Calculated properties

[PBEsol] cubic BAs (F-43m), Ge replacing As, net charge -1 e: distance from Ge to B (the 4 nearest B) = 2.08 Å, stretching force constant between Ge and B (the 4 nearest B) = 8.8 eV/Å²